Calculated properties

TiAu₂ (I4/mmm), (001)-oriented surface, film thickness 4.2 Å by DFT-PBEsol → avg. NN distance rNN 2.802 Å, z_max − z_min of the slab's atomic positions 2.848 Å, minimum interatomic distance 2.802 Å
molybdenum, (001)-oriented surface, film thickness 7.8 Å by DFT-PBEsol → avg. NN distance rNN 2.635 Å, z_max − z_min of the slab's atomic positions 5.964 Å, minimum interatomic distance 2.611 Å
PdNiGe (P4/nmm), (100)-oriented surface, film thickness 7.2 Å by DFT-PBEsol → avg. NN distance rNN 2.383 Å, z_max − z_min of the slab's atomic positions 5.497 Å, minimum interatomic distance 2.333 Å
K2S (Fm-3m), (111) surface, 8.3 Å film by DFT (LDA) → avg. NN distance rNN 3.106 Å, z_max − z_min of the slab's atomic positions 6.226 Å, minimum interatomic distance 3.100 Å